Computed values

| compound | space group | system | method | result |
|---|---|---|---|---|
| tetragonal ordered Sn₀.₅Ge₀.₅C₇ | P4̄m2 | ε_biax = +1% in the (001) plane, all other strains zero | MACE-MPA-0 (machine-learned potential) | ΔE vs. the undeformed cell 2.747 meV per atom; mean in-plane normal stress in the tension-positive convention 5.827 GPa |
| trigonal ordered Cd₀.₅Zn₀.₅O | P3m1 | +1.5% isotropic strain within the (0001) plane | PBE | ΔE vs. the undeformed cell 2.579 meV per atom; mean in-plane normal stress in the tension-positive convention 1.969 GPa |
| tetragonal ordered Hf₀.₂₅Zr₀.₇₅O₂ | P4̄m2 | +1.5% isotropic strain within the (001) plane | PW91 | ΔE vs. the undeformed cell 8.051 meV per atom; mean in-plane normal stress in the tension-positive convention 7.729 GPa |
| tetragonal TlInClBr | P4mm | under uniaxial strain of +1% in the [001] direction | PET-OMat-S (machine-learned potential) | ΔE vs. the undeformed cell 0.131 meV per atom; stress along the uniaxial loading direction (positive for tension) 0.138 GPa |
| monoclinic ordered MoS₁.₅Se₀.₅ | P2₁/m | ε_biax = +2.4% in the (001) plane, all other strains zero | rev-vdW-DF2 | ΔE vs. the undeformed cell 15.86 meV per atom; mean in-plane normal stress in the tension-positive convention 5.674 GPa |
| trigonal ordered CdS₀.₅Te₀.₅ | P3m1 | +1.5% isotropic strain within the (0001) plane | PBEsol | ΔE vs. the undeformed cell 2.899 meV per atom; mean in-plane normal stress in the tension-positive convention 1.156 GPa |
| CsRbCd2F6 | Fm-3m | +2% uniaxial strain along [111] | PET-OMat-S (machine-learned potential) | ΔE vs. the undeformed cell 1.143 meV per atom; stress along the uniaxial loading direction (positive for tension) 0.990 GPa |
| monoclinic YSc₆N₇ | C2/m | ε_biax = +2% in the (010) plane, all other strains zero | MACE-MPA-0+D3(BJ) (machine-learned potential) | ΔE vs. the undeformed cell 13.64 meV per atom; mean in-plane normal stress in the tension-positive convention 8.978 GPa |